DFT results

Task: estimate the BEEF-vdW result for orthorhombic ZrMoSe4 in No. 59.
Answer: E_f -0.8 eV/atom

Task: estimate the r²SCAN result for tetragonal tantalum digermanide (TaGe2) in No. 139.
Answer: E_f -0.1 eV/atom

Q: What does MACE-MPA-0 (machine-learned potential) give for orthorhombic YRhAuCu in No. 47?
A: The E_f is -0.5 eV/atom.

Q: What does PBEsol give for ZrAs in P63mc?
A: The E_f is -0.3 eV/atom.